First-principles data

compound	symmetry	case	method	mean outward relaxation of the nearest neighbours around the defect [Å]	maximum host-atom displacement Δr_max [Å]
monoclinic Ge2SiN4	Pm	V_Ge (q = 0) (site 1 of 4), 42-atom supercell	PBE	0.021	0.285